* CuCdZnTe3 (Cm): r2SCAN+rVV10 atomic volume 28.7 Å^3/atom
* rhombohedral Pd3Cu4 intermetallic (R-3m): DFT (r2SCAN) atomic volume 13.0 Å^3/atom
* monoclinic copper aluminum telluride CuAl5Te8 (Pm), spin-paired calculation: r2SCAN+rVV10 atomic volume 30.3 Å^3/atom
* tetragonal lanthanum scandium arsenide LaSc4As5 (I4/m): DFT (r2SCAN) atomic volume 22.5 Å^3/atom